According to HSE06+D3, PtS2 in R-3m has a net spin moment of 0.0 μB per atom.